{"formula": "polar o-ZrO2 (Pca21) with 12.5% La on the cation sublattice in adjacent-site clusters and 3.12% compensating vacancies on the O sublattice", "case": "stress-free, Zr28La4O62 cell", "xc": "hybrid DFT (HSE06)", "remark": "not checked against measurements; the polar phase is strongly distorted", "calculated band gap (counting any defect levels) [eV]": 5.14}
{"formula": "In,Ta-codoped polar orthorhombic ZrO2 (Pca2₁) with 6.25% In and 6.25% Ta on the cation sites", "case": "stress-free, one quasi-random Zr28In2Ta2O64 cell", "xc": "hybrid DFT (HSE06)", "remark": "not checked against measurements", "calculated band gap (counting any defect levels) [eV]": 5.34}
{"formula": "wurtzite BeO", "case": "stress-free, space group P63mc", "xc": "HSE06 on r2SCAN+rVV10 geometries", "remark": "not checked against measurements; the wurtzite cell's phonons weren't tested", "calculated band gap [eV]": 9.60}
{"formula": "t-phase Hf0.5Zr0.5O2 (space group P42/nmc) with 6.25 cation% Si", "case": "clamped to the polar phase's (001) plane at -3% biaxial strain, in its own lowest orientation, one quasi-random Hf15Zr15Si2O64 cell", "xc": "HSE06 on r2SCAN+rVV10 geometries", "remark": "not checked against measurements; the tetragonal cell is distorted, and is tetragonal only on average", "calculated band gap (counting any defect levels) [eV]": 5.78}
{"formula": "polar orthorhombic (Pca21) Hf0.5Zr0.5O2 with Ca on 3.12% of the cation sites and compensating vacancies on 1.56% of the O sites", "case": "(111) film at +1% biaxial strain, one quasi-random Zr16Hf15CaO63 cell, lowest unconstrained path found for polarization reversal in 32 formula units", "xc": "HSE06 on r2SCAN+rVV10 geometries", "calculated band gap (at the transition state) [eV]": 5.63}
{"formula": "polar orthorhombic (space group No. 29) ZrO2 with Sn on 3.12% of cation sites and uncompensated V_O on 1.56% of the O sublattice", "case": "stress-free, one quasi-random Zr31SnO63 cell, uniform polarization reversal with oxygen crossing the cation planes, through Pbcm", "xc": "HSE06 on r2SCAN+rVV10 geometries", "calculated band gap (at the transition state) [eV]": 3.78}
{"formula": "monoclinic P21/c HfO2 with 12.5% of the cation sites substituted by Mo and 6.25% left vacant for charge compensation", "case": "stress-free, one quasi-random Hf26Mo4O64 cell", "xc": "HSE06 on r2SCAN+rVV10 geometries", "remark": "not checked against measurements", "calculated band gap (counting any defect levels) [eV]": 2.90}
{"formula": "polar orthorhombic (Pca21) ZrO2 with Pr on 6.25% of the cation sites and compensating vacancies on 1.56% of the O sites", "case": "stress-free, one quasi-random Zr30Pr2O63 cell", "xc": "hybrid DFT (HSE06)", "remark": "not checked against measurements; 4f levels left out", "calculated band gap (counting any defect levels) [eV]": 4.90}
{"formula": "B1-phase AlN with Mg occupying 4.17% and Si occupying 4.17% of cation sites", "case": "stress-free, one quasi-random Al44Mg2Si2N48 cell", "xc": "HSE06 on r2SCAN+rVV10 geometries", "remark": "this method missed its lab check", "calculated band gap (counting any defect levels) [eV]": 5.35}
{"formula": "MoS2 monolayer supported on a polar α-In2Se3-like Ga2S3 monolayer", "case": "2×2 on √3×√3 cells, rotated by 30°, the polar layer strained to fit, the polar layer's dipole away from MoS2, which lies on its sixfold side", "xc": "HSE06 on r2SCAN+rVV10 geometries", "remark": "not checked against measurements", "calculated band gap [eV]": 1.37}
{"formula": "antipolar orthorhombic (Pbca) HfO2 with Al on 3.12% of the cation sites and Nb on 3.12% of the cation sites", "case": "stress-free, one quasi-random Hf30AlNbO64 cell", "xc": "r2SCAN+rVV10", "remark": "not checked against measurements", "calculated band gap (counting any defect levels) [eV]": 3.56}
{"formula": "polar orthorhombic (space group No. 29) ZrO2 co-substituted with Gd (6.25% of cation sites) and Si (3.12% of cation sites) plus compensating O-site vacancies (1.56% of O sites)", "case": "stress-free, one quasi-random Zr29Gd2SiO63 cell, uniform polarization reversal through the tetragonal structure", "xc": "HSE06 on r2SCAN+rVV10 geometries", "remark": "4f levels left out", "calculated band gap (at the transition state) [eV]": 5.13}